Within r²SCAN+rVV10, Na$_{6}$CdTe$_{4}$ (#111) is found to have a maximum electromechanical coupling coefficient k_t² of 0.1 %, a piezoelectric charge coefficient d$_{33}$ along the direction of its maximum of 2.6 pC/N, a highest longitudinal piezoelectric stress constant of 0.05 C/m2, a maximum e$_{31}$,f of 0.07 C/m2, a maximum longitudinal piezoelectric voltage coefficient of 34.7 mV m/N and a maximum piezoelectric energy-harvesting FOM (e$_{31}$,f)²/(ε_0ε_r) of 0.1 GPa. CsPbSb (#36) (temperature: 600, doping: 20) was studied in a relaxation time of 10 fs in r²SCAN with spin-orbit coupling, where its n-type PF_max (600 K, τ = 10 fs) equals 20.4 μW/(cm K²) and its p-type power factor maximised over carrier concentration at 600 K for a 10 fs scattering time equals 14.4 μW/(cm K²). Cu3Au-type PtCu$_{3}$ was studied in r²SCAN+rVV10, where its density equals 12.97 g/cc, its formation energy ΔE$_{cp}$ relative to the most competing phases equals -22 meV/atom, its cohesive energy equals 4.78 eV atom⁻¹ and its DOS(E$_{F}$) equals 0.40 per eV per atom. Within DFT-r2SCAN, Li2BeO2 (Pbcn) is found to have a total magnetic moment per atom of 0.00 Bohr magnetons per atom. Within GW (G0W0@r²SCAN), RbTiO$_{2}$(OH) (#6) is found to have a calculated E$_{g}$ of 6.09 eV. LaMg$_{2}$ (#194) was studied in DFT-r2SCAN, where its density equals 3.66 g/cc, its formation energy ΔE$_{cp}$ relative to the most competing phases equals 13 meV/atom, its cohesive energy equals 2.59 eV atom⁻¹ and its DOS(E$_{F}$) equals 0.96 per eV per atom. In the lab, LaMg2 (Fd-3m) shows a density of 3.677 g/cm³. Ac$_{3}$Ir (#12) was studied in DFT-r2SCAN, where its density equals 8.64 g/cc and its cohesive energy equals 4.92 eV atom⁻¹. KCuZnTe$_{2}$ (#119) (element: Cu) was studied in r²SCAN+rVV10, harmonic, where its r2SCAN wavenumber of the lowest Γ-point optical phonon (negative when imaginary) equals -21 cm^-1, its highest Γ-point phonon frequency without LO-TO splitting (r2SCAN) equals 187 cm^-1, its min. cell-doubling phonon freq. (r2SCAN, imaginary as negative) equals -32 cm^-1, its largest imaginary phonon frequency (r2SCAN, given as negative, 0 if none) equals -32 cm^-1 and its ω$_{max}$ (r2SCAN) equals 195 cm^-1. Within DFT-r2SCAN, BaMg$_{2}$S$_{3}$ (#9) is found to have a low-frequency dielectric constant of 9.6. Within r²SCAN+rVV10, CsBeAs (#194) is found to have a total magnetic moment per atom of 0.00 Bohr magnetons per atom. Within DFT-r2SCAN, HfPS (#129) is found to have a total magnetic moment per atom of 0.00 Bohr magnetons per atom. Within r²SCAN, of the electrons alone, at long wavelengths, Li2GeO3 (Pna21) is found to have a n of 1.696 and a linear birefringence of 0.035. Measurements on Li2GeO3 (orthorhombic, Cmc21) find a refractive index of 1.73 (at 589 nm, single value). Within DFT-r2SCAN, AcPO$_{4}$ (#180) is found to have an average volume per atom of 17.6 Å^3/atom. Within r²SCAN+rVV10, CsRh2Si2 (I4/mmm) is found to have a planar-surface α$_{s}$ of 59 %, a −ε$_{1}$/ε$_{2}$ at 633 nm of 0.00, a reflectivity R(λ = 633 nm) of 37 % and a variation of reflectance R with polarisation at 633 nm of 20 points. Within r²SCAN, from the optical spectrum, Mn5Si3-type Y$_{5}$Si$_{3}$ (wavelength: 633, thickness: 10) is found to have an intraband plasma energy ħω_p of 1.74 eV. Within r²SCAN, from the optical spectrum, WMoO$_{4}$ (#4) is found to have an intraband plasma energy ħω_p of 2.30 eV.